Task: estimate the DFT (r2SCAN) result for a neutral gallium antisite on the iridium site (GaIr) in BaCaIrGa (space group #160) (28-atom supercell, referenced to the pure elements).
Answer: defect formation energy 0.4 eV

Q: What does PET-OMat-S (machine-learned potential) give for a neutral boron vacancy (VB) in K2B2Se7 (space group #2) (44-atom supercell, referenced to the pure elements)?
A: The defect formation energy is 1.8 eV.

Q: What does hybrid DFT (HSE06) give for a neutral P-on-In antisite (site 4 of 6) in In6Al2P7Sb (space group R3m) (48-atom cell, from the pure elements) (remark: doubtful: it includes the strain energy of another functional's geometry)?
A: The defect formation energy is 1.1 eV.

Q: What does WC give for a neutral Mn-on-Au antisite (14-fold site) in Mn2Au3 (space group Fmmm) (30-atom cell, Mn-rich) (remark: doubtful: it includes the strain energy of another functional's geometry)?
A: The defect formation energy is 0.7 eV.

Q: What does SevenNet-l3i5+D3(BJ) (machine-learned potential) give for a neutral oxygen vacancy (VO) in beta-cristobalite SiO2 (space group #122) (24-atom host supercell, O-rich regime)?
A: The defect formation energy is 5.2 eV.

Task: estimate the DFT (r2SCAN) result for a neutral uranium interstitial (U_{i}) in AuCu3-type UAl3 (32-atom host supercell, U-rich regime) (remark: doubtful: it includes the strain energy of another functional's geometry).
Answer: defect formation energy 1.5 eV

Task: estimate the DFT (LDA) result for a neutral Sr vacancy (8-fold site) in Sr2NiGe2 (space group C2/m) (30-atom cell, from the pure elements) (remark: doubtful: it includes the strain energy of another functional's geometry).
Answer: defect formation energy 2.7 eV

Task: estimate the hybrid DFT (HSE06) result for a neutral bromine interstitial (Br_{i}) in Rb2NaScBr6 (space group #87) (30-atom supercell, referenced to the pure elements) (remark: doubtful: it includes the strain energy of another functional's geometry).
Answer: defect formation energy 1.4 eV

Q: What does DFT (r2SCAN) give for a neutral gallium vacancy (VGa) (site 4 of 4) in ordered In0.125Ga0.5Al0.375N (space group #6) (64-atom supercell, referenced to the pure elements)?
A: The defect formation energy is 7.5 eV.

Q: What does PET-MAD-S 1.6 (machine-learned potential) give for a neutral Sc vacancy in Sc3PdGa5 (space group P31m) (27-atom cell, from the pure elements)?
A: The defect formation energy is 3.0 eV.

Task: estimate the MACE-MPA-0 (machine-learned potential) result for a neutral Y vacancy in YRh3P (space group I4mm) (25-atom cell, from the pure elements).
Answer: defect formation energy 4.8 eV

Task: estimate the r2SCAN+SOC result for a neutral tantalum vacancy (VTa) (site 2 of 4) in Ta4WC2N3 (space group #156) (40-atom supercell, referenced to the pure elements).
Answer: defect formation energy 4.0 eV

Q: What does DFT (r2SCAN) give for a neutral sulfur vacancy (VS) (site 3 of 3) in TiSn3S4Te4 (space group #8) (24-atom supercell, referenced to the pure elements) (remark: doubtful: the cell, or its vacuum, may be too small for this result)?
A: The defect formation energy is 0.6 eV.

Q: What does DFT (PBEsol) give for a neutral C interstitial in BaGa (space group I4/mmm) (64-atom cell, Ba-rich)?
A: The defect formation energy is 1.5 eV.

Task: estimate the SevenNet-l3i5 (machine-learned potential) result for a neutral cobalt vacancy (VCo) in CoCN2 (space group #194) (32-atom supercell, referenced to the pure elements).
Answer: defect formation energy -0.5 eV

Q: What does DFT (LDA) give for a neutral Ga vacancy (9-fold site) in Mg4LaGa3 (space group P4/mmm) (32-atom cell, from the pure elements) (remark: doubtful: it includes the strain energy of another functional's geometry)?
A: The defect formation energy is 1.9 eV.

Task: estimate the DFT (r2SCAN) result for a neutral indium antisite on the arsenic site (InAs) (site 1 of 4) in ordered In0.75Ga0.25As (space group #156) (32-atom supercell, referenced to the pure elements) (remark: doubtful).
Answer: defect formation energy 2.0 eV

Q: What does hybrid DFT (HSE06) give for neutral hydrogen at an interstitial site (H_{i}) in SnZnSe2 (space group #59) (32-atom supercell, referenced to the pure elements) (remark: doubtful: it includes the strain energy of another functional's geometry)?
A: The defect formation energy is 1.9 eV.

Q: What does DFT (r2SCAN) give for a neutral palladium antisite on the magnesium site (PdMg) in MgScPd6 (space group #123) (32-atom supercell, referenced to the pure elements)?
A: The defect formation energy is 1.7 eV.

Q: What does vdW-DF2 give for a neutral phosphorus antisite on the palladium site (PPd) in ZrPd2P2 (space group #164) (30-atom supercell, referenced to the pure elements) (remark: doubtful: it includes the strain energy of another functional's geometry)?
A: The defect formation energy is 1.9 eV.

Task: estimate the mBEEF result for a neutral oxygen interstitial (O_{i}) in HfGeO4 (space group #18) (24-atom supercell, referenced to the pure elements) (remark: doubtful: it includes the strain energy of another functional's geometry).
Answer: defect formation energy 2.3 eV

Q: What does DFT (PBEsol) give for a neutral niobium antisite on the zirconium site (NbZr) (site 1 of 2) in Zr2Ti2NbN5 (space group #160) (40-atom supercell, referenced to the pure elements)?
A: The defect formation energy is 1.3 eV.

Q: What does hybrid DFT (HSE06) give for a neutral Rh vacancy (site 1 of 4) in MgY3Rh8 (space group Cm) (36-atom cell, from the pure elements) (remark: doubtful: it includes the strain energy of another functional's geometry)?
A: The defect formation energy is 2.0 eV.

Task: estimate the r2SCAN+rVV10 result for a neutral gallium vacancy (VGa) (site 2 of 2) in ordered Ga0.5Al0.5P (space group #25) (48-atom supercell, referenced to the pure elements).
Answer: defect formation energy 4.9 eV

Q: What does PET-OMat-S (machine-learned potential) give for a neutral molybdenum antisite on the chromium site (MoCr) (14-fold site) in Ta3Mo2Cr3N4 (space group #99) (48-atom supercell, referenced to the pure elements)?
A: The defect formation energy is 0.2 eV.

Task: estimate the DFT (r2SCAN) result for a neutral H interstitial in Zr7In (space group Fm-3m) (32-atom cell, In-rich).
Answer: defect formation energy -0.8 eV

Q: What does PET-OMat-S (machine-learned potential) give for neutral helium at an interstitial site (He_{i}) in ordered CdS0.5Se0.5 (space group #122) (40-atom supercell, referenced to the pure elements)?
A: The defect formation energy is 0.5 eV.

Task: estimate the DFT (PBEsol) result for a neutral sulfur vacancy (VS) in rock-salt NpS (32-atom host supercell, S-rich regime).
Answer: defect formation energy 5.2 eV

Task: estimate the SevenNet-l3i5+D3(BJ) (machine-learned potential) result for a neutral tellurium vacancy (VTe) (site 2 of 5) in Bi2Sb4Se4Te5 (space group #1) (30-atom supercell, referenced to the pure elements).
Answer: defect formation energy 1.6 eV

Task: estimate the hybrid DFT (HSE06) result for a neutral germanium vacancy (VGe) (site 1 of 2) in ordered Sn0.5Ge0.2Si0.3 (space group #44) (30-atom supercell, referenced to the pure elements) (remark: doubtful: it includes the strain energy of another functional's geometry).
Answer: defect formation energy 0.9 eV

Q: What does r2SCAN+SOC give for a neutral copper antisite on the indium site (CuIn) in MgCuIn4 (space group #140) (24-atom supercell, referenced to the pure elements)?
A: The defect formation energy is 0.7 eV.

Task: estimate the DFT (PBEsol) result for a neutral Sc-on-Y antisite (site 2 of 2) in Y2Sc4O9 (space group Cm) (30-atom cell, from the pure elements).
Answer: defect formation energy 0.1 eV